scheelite-type praseodymium arsenate by r2SCAN -> electron density of states mass 1.4 m_e, effective density of conduction states at 300 K 4e+19 per cm³, distance to the next conduction band 0.89 eV, hole mass 5.6 m_e, hole density of states mass 11 m_e, effective density of valence states at 300 K 8.6e+20 per cm³
Ag3TiF9 (Cc) by r2SCAN -> mean electron mass 7.40 m_e
orthorhombic intermetallic Sr6PdAu5 (Cmmm, orthorhombic) by r2SCAN -> interband ε2 (3 eV) 5.7, interband ε2 (5 eV) 3.9
monoclinic potassium thallium telluride (KTlTe5) (Cm, monoclinic) by r²SCAN+rVV10 -> band centre from the Fermi level (filled shells, Te 5s) -11.24 eV, electrons per atom (filled shells, Te 5p) 4.2, band centre from the Fermi level (filled shells, Te 5p) -2.80 eV
BaTaAsO6 (P312) by r2SCAN -> field gradient Vzz (Ba) -11.2 ×10²¹ V/m², field gradient's asymmetry (Ba) 0.00, quadrupole coupling size (Ba) 63.7 MHz, highest NQR line (Ba) 31.8 MHz, field gradient Vzz (Ta) 14.9 ×10²¹ V/m², field gradient's asymmetry (Ta) 0.00
tetragonal zirconium ruthenium aluminum boride (Zr2Ru5AlB2) (P4/mbm, tetragonal) by r2SCAN -> shear modulus 126 GPa, Young's modulus 321 GPa, Poisson ratio 0.28, density 9.19 g/cm³, hydrostatic bulk modulus 241 GPa, universal anisotropy index 0.06
Pd9PtIn2 (P4/mmm) by r2SCAN -> states at the Fermi level per eV per atom of its element (Pd 4d) 1.03, states at the Fermi level per eV per atom of its element (Pt 5d) 1.64, states at the Fermi level per eV per atom of its element (In 5s) 0.094, states at the Fermi level per eV per atom of its element (In 5p) 0.12
Y3MnIr8 (R3m) by r2SCAN -> largest spin moment within a sphere 4.39 μB
monoclinic C6H4BO2Br (C2/c, monoclinic) by r²SCAN+rVV10 -> hole mass (along c) 1.1 m_e, hole mass (along b) 14 m_e, hole mass (normal to the bc plane) 33 m_e
tetragonal zinc indium aluminum selenide (ZnInAlSe4) (I-4, tetragonal) by r²SCAN+rVV10 -> energy of formation -0.85 eV/atom
cubic ruthenium aluminum germanide (Ru2AlGe) (Fm-3m, cubic) by r2SCAN -> colour CIELAB (L*) 66, colour CIELAB (a*) -4, colour CIELAB (b*) -9, colour CIELAB (C*) 10
tetragonal intermetallic Pd7In (I4/mmm, tetragonal) by r2SCAN -> mean Bader charge (Pd) -0.13 e, mean Bader charge (In) 0.89 e
orthorhombic AsCa4NTe (Cmcm, orthorhombic) by HSE06 -> theoretical band gap 1.49 eV
monoclinic thallium yttrium iron chloride (TlYFeCl6) (C2, monoclinic) by HSE06 -> sizes of the largest moments within atomic spheres (Fe) 3.63 μB
triclinic C14H20MnN2O10 (P-1, triclinic) by r²SCAN+rVV10 -> nearest neighbours (H–O) 0.99 Å, nearest neighbours (H–C) 1.08 Å, nearest neighbours (C–O) 1.25 Å, nearest neighbours (N–C) 1.35 Å, nearest neighbours (Mn–O) 2.14 Å
triclinic C8H12Cl2N2O2 (P-1, triclinic) by r²SCAN+rVV10 -> distance to the next valence band 0.17 eV